First-principles data

r2SCAN+rVV10 gives S2Te2WZr in P3m1 a volume of 23.9 Å³ per atom.